First-principles data

We ran DFT-HSE06 on neutral H in an interstitial position (Hᵢ) in In₃AlSb₄ (space group P1̄) (32-atom supercell) and found that its density of states within about 0.4 eV of the Fermi level is 0.464 states/eV per atom.

When RuSnSe (space group P2₁/c) is calculated with r2SCAN+SOC, the density of states within about 0.4 eV of the Fermi level is 0.700 states/eV per atom.

When Pt4Ni3Ga (space group C2/m) is calculated with SOGGA, the density of states within about 0.4 eV of the Fermi level is 1.190 states/eV per atom, the spin polarisation near the Fermi level is -31.68 % and the largest spin moment on one atom is 0.638 μB.

We ran DFT (LDA) on Mg₄ZnSTe₃Se (space group P1) (remark: doubtful: it includes the strain energy of another functional's geometry) and found that its energy of mixing from Mg4ZnSSe4 and Mg4ZnSTe4 in the P1 structure is 8.119 meV/atom.

When Sb substituting for Ge (Sb(Ge)) (site 2 of 3) in TiGe₃O₈ (space group Pmmm) (1 in every 9 substituted) is calculated with DFT-PBEsol, the calculated gap between filled and empty levels is 0.000 eV.

We ran r2SCAN+SOC on ZrIrGa5 (space group P4/mmm) and found that its density of states within about 0.4 eV of the Fermi level is 0.344 states/eV per atom.

When IrW₃O₈ (space group Immm) is calculated with DFT-r2SCAN (remark: doubtful: the cell and its end members may not have kept one structure), the energy of mixing from IrO2 and WO2 in the P42/mnm structure is 2.336 meV/atom.

When Sn substituting for Pt (Sn(Pt)) (next to 2 Cu and 10 Pt) in Pt₇Cu (space group Fm3̄m) (1 in every 28 substituted) is calculated with DFT-HSE06, the density of states within about 0.4 eV of the Fermi level is 0.741 states/eV per atom.